{"compound": "SnSi₅C₆", "space_group": "R3, no. 146", "method": "GFN1-xTB (tight binding)", "mh* (harmonic average over directions) [m₀]": 1.037, "Hill shear modulus [GPa]": 119.1, "VRH-averaged elastic modulus E [GPa]": 296.2, "elastic stiffness c11 [GPa]": 366.8, "elastic stiffness c12 [GPa]": 121.2}
{"compound": "GeSiO₄", "space_group": "P2₁, no. 4", "system": "-1.6% isotropic strain within the (001) plane", "method": "revPBE+D3(BJ)", "mh* (harmonic average over directions) [m₀]": 2.671}
{"compound": "TaAlLuKO₆", "space_group": "P4mm, no. 99", "method": "DFT (PBE)", "remark": "doubtful", "mh* (harmonic average over directions) [m₀]": 1.832}
{"compound": "BSbO₄", "space_group": "I4₁/amd, no. 141", "method": "DFT (PBEsol)", "mh* (harmonic average over directions) [m₀]": 1.642, "Hill shear modulus [GPa]": 123.9, "VRH-averaged elastic modulus E [GPa]": 312.9, "elastic stiffness c11 [GPa]": 418.9, "elastic stiffness c12 [GPa]": 10.99}
{"compound": "SnAg₂BaS₄", "space_group": "I222, no. 23", "system": "+1% (001) biaxial strain, out-of-plane dimension fixed", "method": "DFT (PBEsol)", "remark": "doubtful: the gap is so narrow that the bands may be inverted", "mh* (harmonic average over directions) [m₀]": 0.399}
{"compound": "In₂SeS", "space_group": "P6̄m2, no. 187", "system": "-0.8% isotropic strain within the (0001) plane", "method": "PBE+D3(BJ)", "mh* (harmonic average over directions) [m₀]": 0.214, "strain energy per atom [meV atom⁻¹]": 1.222, "average in-plane stress (tensile positive) [GPa]": -0.689}
{"compound": "Zr2Se3S", "system": "sheet", "method": "LDA (VWN)", "mh* (harmonic average over directions) [m₀]": 0.170}
{"compound": "HfSiC₂", "space_group": "P6₃mc, no. 186", "method": "DFT-LDA", "mh* (harmonic average over directions) [m₀]": 1.128}